First-principles data

According to DFT (r2SCAN), Ti2Ga3 in P4/m has an electronic DOS in a window of about ±0.2 eV centered on the Fermi energy of 0.493 states/eV per atom.
At the DFT (r2SCAN) level, SnGeHf₂O₈ in No. 35 shows a hole effective mass (harmonic mean over directions) of 1.833 mₑ.
According to DFT (r2SCAN), hafnium titanate in No. 8 (remark: doubtful) has an average electron effective mass of 8.28 mₑ.
According to B3LYP, MoSSe in No. 187 (under biaxial strain of +1.5% in the (0001) plane, other dimensions fixed) has a theoretical lowest direct bandgap of 1.537 eV.
According to MACE-MPA-0 (machine-learned potential), NiPdCoMn in No. 47 ((001) in-plane biaxial strain of +0.5%) has a mean atomic volume of 12.9 A^3/atom.
According to vdW-DF2, TiPBr in P-6m2 (+1.5% biaxial strain in the (0001) plane) (remark: without LO-TO splitting) has an ω_max(Γ) of 401 cm-1.
According to PBE+D3(BJ), Sn₄Se₅S₃ in No. 8 (ε = +4.5% along [001], all other strain components zero) (remark: without LO-TO splitting) has an ω_max(Γ) of 297 cm-1.
At the DFT (r2SCAN) level, an ultrathin sheet of SnSTe (at the lattice parameters of MoSTe) shows a theoretical Eg of 0.00 eV.